Computed values

r²SCAN gives monoclinic CuF2 in P21/c an effective electron mass in the c direction of 2.4 m0, an effective electron mass in the b direction of 12 m0 and a m_e* (⊥ bc) of 17 m0. r2SCAN+rVV10 predicts that monoclinic Cl2CsISn in No. 11 has an electron effective mass m_e* along the a direction of 0.13 m0 and an effective electron mass in the b direction of 3.2 m0. r2SCAN+rVV10 predicts that C4H10NO5P in P-1 has an electron effective mass m_e* at 11° to [011] of 9.8 m0, an effective mass of electrons at an angle of 7° to the crystallographic a axis of 13 m0 and an electron effective mass m_e* at 11° to [01−1] of 33 m0. r²SCAN predicts that monoclinic CuO12P3Th2 in No. 15 has an effective electron mass in the c direction of 2.0 m0, an effective electron mass in the b direction of 4.0 m0 and a m_e* (⊥ bc) of 16 m0. r2SCAN+rVV10 gives trigonal Br4Cl3SeY3 in No. 156 an ab-plane effective electron mass of 0.97 m0 and an effective electron mass in the c direction of 5.0 m0. r2SCAN+rVV10 gives orthorhombic Ag2BaGeSe4 in No. 23 an effective electron mass in the c direction of 0.37 m0, an electron effective mass m_e* along the a direction of 0.45 m0 and an effective electron mass in the b direction of 0.53 m0. Experimentally, PbS (Fm-3m) has an electron mass of 0.16 m_e (300 K, n-type, 1-17e17 cm-3, apparent Faraday mass assuming spherical energy surfaces, Faraday rotation). Experimentally, PbS (halite, Fm-3m) has an electron mass of 0.16 m_e (density-of-states). r2SCAN+rVV10 predicts that PbS in Pnma has an effective electron mass in the b direction of 0.21 m0, an effective electron mass in the c direction of 0.21 m0 and an electron effective mass m_e* along the a direction of 0.45 m0. r2SCAN+rVV10 gives triclinic C18H32MnN2O8P2 in No. 2 an electron effective mass m_e* at 2° to [10−1] of 2.8 m0 and an electron effective mass m_e* at 23° to [101] of 40 m0. r2SCAN+U gives triclinic FeO3Zn in No. 2 a conduction-band effective mass 21° off the ac-plane normal of 2.4 m0, an effective mass m_n* for electrons 5° away from the c axis of 8.3 m0 and a CB effective mass m_e* at 3° from the a* direction of 20 m0. r2SCAN+rVV10 gives monoclinic C13H21NO3 in No. 4 an electron effective mass m_e* along the a direction of 6.7 m0. r2SCAN+U+rVV10 gives tetragonal Cl4FK2V in No. 123 an effective electron mass in the c direction of 27 m0. r²SCAN gives tetragonal BrClLi2 in No. 115 an ab-plane effective electron mass of 0.51 m0 and an effective electron mass in the c direction of 0.46 m0.